r2SCAN meta-GGA run on CoPd2Ni in Pmmm, (110) surface, 8.5 Å film finished: net magnetic moment μ = 0.90 μB/atom
r2SCAN+rVV10 run on nickel bromide (NiBr2) in R-3m, #166, freestanding sheet, 1L finished: net magnetic moment μ = 0.67 μB/atom